- orthorhombic TiGeO4 [Cmmm], pressurized to 10 GPa: HSE06 calculated VBM–CBM gap 2.97 eV